Calculated properties

Crystal; Symmetry; System; Method; Remark; Result
L21 Ni2MgSb(110) slab; -; 4.3 Å film; hybrid DFT (HSE06); doubtful; electronic density of states near the Fermi level (within about 0.2 eV) 0.340 states/eV per atom
TaHfC2(110) slab; P4/nmm; 6.8 Å film; hybrid DFT (HSE06); -; electronic density of states near the Fermi level (within about 0.2 eV) 0.211 states/eV per atom
YB2C2(101) slab; I4/mcm; 12.7 Å film; r²SCAN+D3(BJ); -; electronic density of states near the Fermi level (within about 0.2 eV) 0.146 states/eV per atom
AlTi2(10-10) slab; P-62m; 4.3 Å film; r²SCAN+D3(BJ)-ATM; -; electronic density of states near the Fermi level (within about 0.2 eV) 0.824 states/eV per atom
HfNbCSn; -; film, in (10-10) orientation,, about 8 Å thick, with Al for the outermost Sn; DFT (PBEsol); -; electronic density of states near the Fermi level (within about 0.2 eV) 0.775 states/eV per atom
YLaMg(100) slab; I4mm; 9.4 Å film; hybrid DFT (HSE06); -; electronic density of states near the Fermi level (within about 0.2 eV) 0.697 states/eV per atom
Ag4Cu; P4/nmm; (100) surface, 11.4 Å film; AM05; -; electronic density of states near the Fermi level (within about 0.2 eV) 0.308 states/eV per atom
Sn2Ru(100) slab; I4/mcm; 6.4 Å film; DFT (r2SCAN); -; electronic density of states near the Fermi level (within about 0.2 eV) 0.302 states/eV per atom
AuCo2V2(100) slab; P4/mbm; 13.6 Å film; DFT (PBEsol); doubtful: the cells may be in different spin or electronic states, so their differences needn't come from the stated change; electronic density of states near the Fermi level (within about 0.2 eV) 1.305 states/eV per atom
Fe2Ir; C2/m; (110) surface, 5.3 Å film; HISS; -; "electronic density of states near the Fermi level (within about 0.2 eV) 0.261 states/eV per atom; spin polarization P close to the Fermi level 8.60 %; maximum site-projected spin moment 3.473 μB"
IrLaSbO(100) slab; P4/nmm; 10.5 Å film; DFT (r2SCAN); -; electronic density of states near the Fermi level (within about 0.2 eV) 0.279 states/eV per atom
In2NiDy; Cmcm; -; hybrid DFT (HSE06); -; "electronic density of states near the Fermi level (within about 0.2 eV) 0.361 states/eV per atom; spin polarization P close to the Fermi level -11.14 %; maximum site-projected spin moment 5.102 μB"
GaPdBa; -; film, in (110) orientation,, about 10 Å thick (on the ordered crystal's own axes); DFT (PBEsol); -; electronic density of states near the Fermi level (within about 0.2 eV) 0.644 states/eV per atom
Ag4Au; -; film, in (110) orientation,, about 9 Å thick ({210} on the underlying cubic axes), with In for the outermost Ag; HSEsol; doubtful; electronic density of states near the Fermi level (within about 0.2 eV) 0.372 states/eV per atom
Al2MoW(110) slab; P4mm; 9.1 Å film; DFT-LDA; -; electronic density of states near the Fermi level (within about 0.2 eV) 0.509 states/eV per atom
Al3Ni2Ta(110) slab; P4/mmm; 6.1 Å film; DFT (PBEsol); -; electronic density of states near the Fermi level (within about 0.2 eV) 0.663 states/eV per atom
BaPt3As; Cmcm; -; hybrid DFT (HSE06); -; electronic density of states near the Fermi level (within about 0.2 eV) 0.390 states/eV per atom
Zn6Au2Pd(100) slab; C2/m; 16.7 Å film; r²SCAN+SOC; -; electronic density of states near the Fermi level (within about 0.2 eV) 0.277 states/eV per atom
Al2Ni2Co; -; film, in (001) orientation,, about 7 Å thick (on the ordered crystal's own axes), with Cu for the outermost Ni; DFT (PBEsol); -; "electronic density of states near the Fermi level (within about 0.2 eV) 0.414 states/eV per atom; spin polarization P close to the Fermi level 31.72 %; maximum site-projected spin moment 0.308 μB"
Cu2P; -; film, in (111) orientation,, about 12 Å thick, with Ir for the outermost Cu; DFT-LDA; -; electronic density of states near the Fermi level (within about 0.2 eV) 0.509 states/eV per atom
BiSb2Te4; R-3m; freestanding sheet, 2 layers; DFT-LDA; -; electronic density of states near the Fermi level (within about 0.2 eV) 0.404 states/eV per atom
PdIrTe3; Cmc21; (010) surface, 10.4 Å film; DFT (PBEsol); -; electronic density of states near the Fermi level (within about 0.2 eV) 0.686 states/eV per atom
Ca4Sb2N; -; film, in (100) orientation,, about 10 Å thick (on the ordered crystal's own axes), with Ba for the outermost Ca; DFT (r2SCAN); -; electronic density of states near the Fermi level (within about 0.2 eV) 0.788 states/eV per atom
Sn2Au2Sr(100) slab; P2_1/m; 9.5 Å film; DFT (PBEsol); doubtful; electronic density of states near the Fermi level (within about 0.2 eV) 0.522 states/eV per atom
Al2Pt3La(110) slab; Cmcm; 12.7 Å film; rev-vdW-DF2; -; electronic density of states near the Fermi level (within about 0.2 eV) 0.513 states/eV per atom
GaZnIr2(110) slab; P4/mmm; 12.7 Å film; DFT-LDA; doubtful; electronic density of states near the Fermi level (within about 0.2 eV) 0.635 states/eV per atom
SnSc3O; P4/mbm; -; r²SCAN+rVV10; -; electronic density of states near the Fermi level (within about 0.2 eV) 0.691 states/eV per atom
Bi2Mg(100) slab; C2/m; 10.2 Å film; rVV10; -; electronic density of states near the Fermi level (within about 0.2 eV) 0.541 states/eV per atom
NiLu(010) slab; Pnma; 6.0 Å film; SOGGA; -; electronic density of states near the Fermi level (within about 0.2 eV) 0.574 states/eV per atom
Ga2Ni4Y2Sr; C2/m; -; hybrid DFT (HSE06); -; electronic density of states near the Fermi level (within about 0.2 eV) 0.435 states/eV per atom
VMgGe; P4/nmm; -; DFT (PBEsol); -; "electronic density of states near the Fermi level (within about 0.2 eV) 0.532 states/eV per atom; modulus of rigidity (Hill average) 51.85 GPa; VRH Young's modulus 132.0 GPa; single-crystal elastic constant C11 139.9 GPa; single-crystal elastic constant C12 94.25 GPa; single-crystal elastic constant C13 50.19 GPa"
AlCu2Pt(010) slab; C2/m; 8.3 Å film; hybrid DFT (HSE06); doubtful; electronic density of states near the Fermi level (within about 0.2 eV) 0.278 states/eV per atom